Computed values

wurtzite CdTe in P63mc by r²SCAN → hole mass (harmonic mean over directions) 0.246 m_e; vs experiment: CdTe (zincblende, F-43m): hole mass = 0.63 m_e (300 K)
Hf4Pt3NiGe4 in R3m by SCAN → hole mass (harmonic mean over directions) 0.418 m_e
W3MoS7Te, sheet, +2.4% biaxial strain in its plane by GGA-PBE → hole mass (harmonic mean over directions) 1.812 m_e, energy relative to the unstrained cell 16.01 meV/atom, mean in-plane stress, positive in tension 3.497 N/m
tetragonal K2SnCl6 in P4/mnc, +3% [001] uniaxial strain, lateral dimensions fixed by GGA-PBE (remark: doubtful) → hole mass (harmonic mean over directions) 2.068 m_e
Ta2O5 in Cmmm, +1.5% biaxial strain in the (001) plane by SCAN → hole mass (harmonic mean over directions) 2.250 m_e
YInGaN3 in C2/m, under 6 GPa pressure by GGA-PBE → hole mass (harmonic mean over directions) 0.637 m_e
Sn2Se3S in Cm by PBE+D3(BJ) (remark: doubtful) → hole mass (harmonic mean over directions) 0.614 m_e
CaTiO2Se in Pmm2 by PBEsol+U (remark: doubtful) → hole mass (harmonic mean over directions) 1.570 m_e
InGaZnO4 in R3m, +1% [11-20] uniaxial strain by PBE+D3(BJ) → hole mass (harmonic mean over directions) 0.973 m_e, energy relative to the unstrained cell 0.558 meV/atom, uniaxial stress, positive in tension 1.443 GPa
Al4TeSeS2 in P3m1, under 1.5 GPa pressure by r2SCAN+D3(BJ) → hole mass (harmonic mean over directions) 0.309 m_e
MgZnSc4O8 in F-43m, on the lattice of MgZnGa4O8 by GGA-PBEsol → hole mass (harmonic mean over directions) 1.102 m_e
TeBr2 in P42/mnm by r2SCAN+D3(BJ) → hole mass (harmonic mean over directions) 1.063 m_e